Computed values

At the PET-MAD, in a cluster expansion on structures that the potential relaxed and DFT didn't level, Cu5Si (pentacopper silicide) (No. 12) (pair: Cu Si) shows a cluster-expansion ordering energy based on a machine-learned interatomic potential of 22 meV/atom.

At the PET-MAD, in a cluster expansion on structures that the potential relaxed and DFT didn't level, Hf8Tl3Pb3B4Bi2 (P-6m2) (pair: Bi Pb) shows a cluster-expansion ordering energy based on a machine-learned interatomic potential of 0.0 meV/atom.